{"formula": "W(CO)6(ads) on surface-fluorinated wurtzite-structure ZnO(10-10) with 11.9 F per 100 Å²", "case": "coverage 0.75 per nm², intact", "xc": "r²SCAN+rVV10", "remark": "the surface is metastable, as it has a lower form", "shortest nonbonded distance from adsorbate O to surface Zn [Å]": 2.89, "largest change in W-C bond length on adsorption [Å]": -0.020}